Simulation summary

Task: estimate the transition-state theory on rev-vdW-DF2//r2SCAN+rVV10 result for MoCl5 adsorbed on a full inhibitor layer of pinacolborane (bound by HBpin + H* → BC6H12O2* + H2; 2.8 per nm²) on amorphous SiO2 with 4.1 OH per nm² (1.45 nm² cell, gas at 10 Pa) (remark: not checked against measurements; one patch of a glass that a learned potential made; the reference layer relaxed to a lower form; the slab has a lower form; with estimated vibrations).
Answer: log10 of the equilibrium fractional coverage by the intact molecule, ignoring reactions (400 °C) -9.2